Calculated properties

According to r2SCAN+rVV10, L12 PdAu₃ has a lowest Γ-point phonon frequency excluding acoustic modes (imaginary reported as negative) of 93.84 cm-1.

According to Tersoff (force field), 4H-carborundum (+2% uniaxial strain along [11-20]) has a lowest Γ-point phonon frequency excluding acoustic modes (imaginary reported as negative) of 212.0 cm-1.